| formula | symmetry | case | method | remark | result |
|---|---|---|---|---|---|
| alpha-quartz SiO₂ | - | C substitutional on Si neighboring an Al substitutional on Si, ground-state structure at each charge state q | DD-r2SCAN | not checked against measurements | relaxation volume (charge -1, Fermi level at the valence band top) -17.4 Å³; relaxation volume (charge -1, Fermi level at the conduction band bottom) -38.1 Å³; slope of the formation energy with tensile biaxial strain in the (001) plane (charge -1, Fermi level at the valence band top) 60 meV/%; slope of the formation energy with tensile strain under uniaxial stress along [100] (charge -1, Fermi level at the valence band top, minimum over orientations) -13 meV/%; slope of the formation energy with tensile strain under uniaxial stress along [100] (charge -1, Fermi level at the valence band top, maximum over orientations) 57 meV/% |
| 4H-SiC | P63mc | P on Si's site next to Sc on Si's site, in its lowest form at each charge | DD-r2SCAN | not checked against measurements | relaxation volume (charge 0) 7.0 Å³; slope of the formation energy with tensile biaxial strain in the (001) plane (charge 0) -249 meV/%; slope of the formation energy with tensile strain under uniaxial stress along [100] (charge 0, minimum over orientations) -123 meV/%; slope of the formation energy with tensile strain under uniaxial stress along [100] (charge 0, maximum over orientations) -86 meV/% |
| zinc-blende GaP | F-43m | vacancy on the P sublattice neighboring a S substitutional on P, at the global minimum of its migration energy profile | hybrid DFT (HSE06) | a rival form or path lies close; not checked against measurements | relaxation volume (charge -2, Fermi level at the valence band top) -4.5 Å³; relaxation volume (charge -2, Fermi level at the conduction band bottom) 2.0 Å³ |
| monoclinic HfO₂ | - | H interstitial neighboring a Sr substitutional on Hf, ground-state structure at each charge state q | DD-r2SCAN | the pair may not be bound; not checked against measurements | relaxation volume (charge -3, Fermi level at the valence band top) 19.3 Å³; relaxation volume (charge -3, Fermi level at the conduction band bottom) 15.6 Å³; slope of the formation energy with tensile biaxial strain in the (001) plane (charge -3, Fermi level at the valence band top) -304 meV/%; slope of the formation energy with tensile strain under uniaxial stress along [100] (charge -3, Fermi level at the valence band top) -203 meV/% |
| wurtzite GaN | P6₃mc | H interstitial neighboring a Zn substitutional on Ga, ground-state structure at each charge state q | DFT (r2SCAN) | not checked against measurements | relaxation volume (charge 0) 6.8 Å³; slope of the formation energy with tensile biaxial strain in the (001) plane (charge 0) -87 meV/%; slope of the formation energy with tensile strain under uniaxial stress along [100] (charge 0) -29 meV/% |
| zinc-blende GaAs | - | Si substitutional on As neighboring a Cu substitutional on Ga, ground-state structure at each charge state q | DD-r2SCAN | the pair may not be bound | relaxation volume (charge -2, Fermi level at the valence band top) -4.9 Å³; relaxation volume (charge -2, Fermi level at the conduction band bottom) -41.4 Å³; slope of the formation energy with tensile biaxial strain in the (001) plane (charge -2, Fermi level at the valence band top) 26 meV/%; slope of the formation energy with tensile strain under uniaxial stress along [110] (charge -2, Fermi level at the valence band top, minimum over orientations) -11 meV/%; slope of the formation energy with tensile strain under uniaxial stress along [110] (charge -2, Fermi level at the valence band top, maximum over orientations) 36 meV/% |
| sapphire (Al₂O₃) | - | La substitutional on Al neighboring a C substitutional on O, ground-state structure at each charge state q | DD-r2SCAN | not checked against measurements | relaxation volume (charge -1, Fermi level at the valence band top) 24.7 Å³; relaxation volume (charge -1, Fermi level at the conduction band bottom) 16.6 Å³ |
| cubic Y2O3 | Ia-3 | Al on Y's site next to Hf on Y's site, in its lowest form at each charge | DD-r2SCAN | not checked against measurements | relaxation volume (charge 0) -14.0 Å³ |
| tetragonal GeO₂ | - | K interstitial, at the global minimum of its migration energy profile | hybrid DFT (HSE06) | not checked against measurements | relaxation volume (charge +1, Fermi level at the valence band top) 27.1 Å³; relaxation volume (charge +1, Fermi level at the conduction band bottom) 35.5 Å³ |
| CuAu-I ordered In₀.₅Ga₀.₅As | - | H interstitial neighboring a Zn substitutional on Ga, atomically ordered alloy, global-minimum geometry for each charge state q | hybrid DFT (HSE06) | not checked against measurements | relaxation volume (charge 0) 11.8 Å³; slope of the formation energy with tensile biaxial strain in the (001) plane (charge 0) -69 meV/%; slope of the formation energy with tensile strain under uniaxial stress along [100] of the tetragonal cell (charge 0, minimum over orientations) -51 meV/%; slope of the formation energy with tensile strain under uniaxial stress along [100] of the tetragonal cell (charge 0, maximum over orientations) -17 meV/% |
| diamond cubic Si | Fd-3m | Au on Si's site next to Ga on Si's site, in its lowest form at each charge | hybrid DFT (HSE06) | the spin is unsure | relaxation volume (charge 0) 7.5 Å³; slope of the formation energy with tensile biaxial strain in the (001) plane (charge 0) -58 meV/%; slope of the formation energy with tensile strain under uniaxial stress along [110] (charge 0, minimum over orientations) -59 meV/%; slope of the formation energy with tensile strain under uniaxial stress along [110] (charge 0, maximum over orientations) 6 meV/% |
| sinoite (Si₂N₂O) | - | O-on-N antisite defect neighboring a B substitutional on Si, ground-state structure at each charge state q | DFT (r2SCAN) | the pair may not be bound; not checked against measurements | relaxation volume (charge -2, Fermi level at the valence band top) 2.9 Å³; relaxation volume (charge -2, Fermi level at the conduction band bottom) -18.4 Å³; slope of the formation energy with tensile biaxial strain in the (001) plane (charge -2, Fermi level at the valence band top) -167 meV/%; slope of the formation energy with tensile strain under uniaxial stress along [100] (charge -2, Fermi level at the valence band top) -49 meV/% |
| zinc-blende AlAs | F-43m | Ni on Al's site, in its lowest form at each charge | hybrid DFT (HSE06) | not checked against measurements | relaxation volume (charge 0) -5.0 Å³; slope of the formation energy with tensile biaxial strain in the (001) plane (charge 0) 25 meV/%; slope of the formation energy with tensile strain under uniaxial stress along [110] (charge 0) 12 meV/% |